1. diamond cubic silicon [Fd3̄m, no. 227], Nb interstitial (Nbᵢ), charge +2, spin 3/2, about Td symmetry, nucleus: Si with 4 Si at 2.36 Å, 9.73 Å from the atom with the most spin, mean of 12 alike: PBEsol on HSE06 geometries (remark: sensitive to the k-mesh; the isotropic part lacks core polarization) isotropic part of the ²⁹Si hyperfine tensor -1.03 MHz, b(²⁹Si) (A∥ = a + 2b) -0.20 MHz
2. beta-silicon nitride, substitutional Mn on the Si site (MnSi), charge -2, spin 5/2, about Cs symmetry, nucleus: Si with 4 N at 1.65 to 1.76 Å, 3.04 Å from the atom with the most spin, mean of 2 alike: PBEsol on HSE06 geometries (remark: the isotropic part lacks core polarization) isotropic part of the ²⁹Si hyperfine tensor -6.09 MHz, b(²⁹Si) (A∥ = a + 2b) -0.51 MHz